{"compound": "Sc2TiMnSi2", "space_group": "P-4m2", "method": "DFT-PBEsol", "magnetization M [Bohr magnetons per atom]": 0.10}
{"compound": "chromium phosphorus tetrasulfide (CrPS₄)", "space_group": "C2/m", "system": "freestanding sheet, 2 layers thick", "method": "DFT (LDA)", "magnetization M [Bohr magnetons per atom]": 0.50}
{"compound": "SrCaU₂O₈", "space_group": "P2/m", "system": "nitrogen on the oxygen site (N_O) (site 2 of 4), 1-in-16 replacement", "method": "DFT-PBEsol", "total magnetization of the cell [Bohr magnetons]": 1, "maximum local spin moment [Bohr magnetons]": 0.580}
{"compound": "Rh₄Zn₃Sb", "space_group": "I4/mmm", "method": "PET-OMAD-S (machine-learned potential)", "elastic constant C44 [GPa]": 92.22, "ν_VRH": 0.321, "isotropic aggregate V_P [km s⁻¹]": 5.075, "isotropic aggregate V_S [km s⁻¹]": 2.605, "θ_D^el [K]": 361.2}
{"compound": "Y5Sc4In4", "space_group": "I4/m", "system": "(101) surface, 4.4 Å film", "method": "DFT-PBEsol", "vacuum work function [eV]": 2.73}
{"compound": "Ta₄Nb(001) slab", "space_group": "I4/m", "system": "slab thickness = 11.5 Å", "method": "rMS-RPBEl", "remark": "doubtful: it includes the strain energy of another functional's geometry", "γ_surf [J/m^2]": 2.61}
{"compound": "Mg₂AuAg", "space_group": "Fm-3m", "method": "DFT-HSE06", "DOS near E_F (about ±0.2 eV) [states/eV per atom]": 0.237, "mean Fermi velocity ⟨v_F⟩ [10⁵ m/s]": 14.60}
{"compound": "YRhZn4", "space_group": "F-43m", "system": "Hf substituting for Y, 1 in 4", "method": "mBEEF", "remark": "doubtful: it includes the strain energy of another functional's geometry", "substitution energy E_sub [eV]": 1.12}
{"compound": "Ba₂AuO₂Br", "space_group": "R-3m", "method": "DFT-HSE06", "V/N [Å^3/atom]": 27.2}
{"compound": "VNiP", "space_group": "P-62m", "system": "selenium on the phosphorus site (Se_P) (3-fold site), 1-in-9 replacement", "method": "DFT-PBEsol", "DOS near E_F (about ±0.4 eV) [states/eV per atom]": 0.946}
{"compound": "Mg₇Pd₂Ag", "space_group": "P3m1", "method": "r2SCAN+rVV10", "remark": "doubtful: it includes the strain energy of another functional's geometry", "E_form [eV atom⁻¹]": -0.25}
{"compound": "Y₂Rh₂Zn", "space_group": "C2/c", "method": "r2SCAN+rVV10", "DOS near E_F (about ±0.2 eV) [states/eV per atom]": 0.494}
{"compound": "ScCuZnAl", "space_group": "F-43m", "system": "Y substituting for Sc, 1 in 8", "method": "DFT (LDA)", "DOS near E_F (about ±0.4 eV) [states/eV per atom]": 0.292}
{"compound": "NbPt6In", "space_group": "P4/mmm", "system": "Ta substituting for Nb, 1 in 4", "method": "GAM", "DOS near E_F (about ±0.4 eV) [states/eV per atom]": 0.365}
{"compound": "SrMg₄Pd₂", "space_group": "P4₂/mnm", "system": "neutral missing palladium atom (v_Pd), supercell of 28 atoms", "method": "DFT-r2SCAN", "DOS near E_F (about ±0.4 eV) [states/eV per atom]": 0.425}
{"compound": "In4GaAlN3As3", "space_group": "Cm", "method": "BLYP", "DOS near E_F (about ±0.4 eV) [states/eV per atom]": 0.175}
{"compound": "Pt₂CuGa(100) slab", "space_group": "I4/mmm", "system": "slab thickness = 9.9 Å", "method": "optB86b-vdW", "remark": "doubtful: it includes the strain energy of another functional's geometry", "γ_surf [J/m^2]": 1.93}
{"compound": "Ga₂Al₃N₄P", "space_group": "I-4m2", "method": "DFT-PBEsol", "computed HOMO-LUMO energy gap ΔE_HL [eV]": 0.000}
{"compound": "orthorhombic KCNS(010) slab", "system": "slab thickness = 13.1 Å", "method": "DFT (LDA)", "remark": "doubtful: it includes the strain energy of another functional's geometry", "γ_surf [J/m^2]": 0.26}
{"compound": "CaRuSn", "space_group": "P4/nmm", "system": "(100) surface, 6.8 Å film", "method": "r2SCAN+rVV10", "computed bandgap [eV]": 0.00}
{"compound": "Sc₂Ni₆Si", "system": "(0001)-oriented slab, thickness ≈ 11 Å, indices referred to the ordered cell", "method": "HISS", "DOS near E_F (about ±0.2 eV) [states/eV per atom]": 0.200}
{"compound": "Sr₃SiCl₂(100) slab", "space_group": "Immm", "system": "slab thickness = 12.2 Å", "method": "DFT-r2SCAN", "γ_surf [J/m^2]": 0.45}
{"compound": "YSc₂RhAl₃Si₂", "space_group": "Amm2", "system": "neutral antisite aluminum on the yttrium sublattice (Al_Y), 36-atom host supercell, chemical potentials taken from the elemental phases", "method": "PET-OMAD-S (machine-learned potential)", "energy of formation [eV]": 2.06}
{"compound": "Ru₂CoCuAl₂(110) slab", "space_group": "P4/mmm", "system": "slab thickness = 4.1 Å", "method": "DFT-PBEsol", "vacuum work function [eV]": 4.68}
{"compound": "CuNi₂TeO₆", "space_group": "R3", "system": "lithium on the copper site (Li_Cu), 1-in-4 replacement", "method": "DFT-PBEsol", "DOS near E_F (about ±0.4 eV) [states/eV per atom]": 0.426, "spin polarization near the Fermi level [%]": -55.97, "total magnetization of the cell [Bohr magnetons]": 4, "maximum local spin moment [Bohr magnetons]": 1.407}
{"compound": "Y₂ZnAl", "space_group": "Fm-3m", "method": "HISS", "computed bandgap [eV]": 0.00}
{"compound": "Fe₃Ir(0001) slab", "space_group": "R-3m", "system": "slab thickness = 4.3 Å", "method": "DFT-r2SCAN", "DOS near E_F (about ±0.2 eV) [states/eV per atom]": 0.654, "spin polarization near the Fermi level [%]": -60.25, "maximum local spin moment [Bohr magnetons]": 3.144}
{"compound": "AgNi₂Cu₂", "space_group": "Fmm2", "method": "MACE-MPA-0 (machine-learned potential)", "V/N [Å^3/atom]": 12.8}
{"compound": "Rh₁₄CuAl", "space_group": "P4/mmm", "system": "neutral missing rhodium atom (v_Rh) (site 2 of 5), 32-atom host supercell, chemical potentials taken from the elemental phases", "method": "SevenNet-l3i5 (machine-learned potential)", "energy of formation [eV]": 1.50}
{"compound": "DyCuOSe", "space_group": "P4/nmm", "system": "(101) surface, 3.5 Å film", "method": "DFT-PBEsol", "remark": "not the ground state", "magnetization M [Bohr magnetons per atom]": 1.22}
{"compound": "PtPd4Cu4", "space_group": "I4/mmm", "system": "(100) surface, 8.0 Å film", "method": "r2SCAN+SOC", "vacuum work function [eV]": 4.81}
{"compound": "WCoGe(10-10) slab", "space_group": "P-62m", "system": "slab thickness = 10.4 Å", "method": "DFT-PBEsol", "remark": "doubtful: the cells may differ in a second way, such as a distortion that only some of them made, so their differences needn't come from the stated change", "γ_surf [J/m^2]": 2.55}